Computed values

* β-MnB, (100) biaxial strain, ε = -2%: r2SCAN+rVV10 calculated energy band gap 0.00 eV [experiment: unstrained MnB (Pnma): band gap = 0 eV (a metal, no gap)]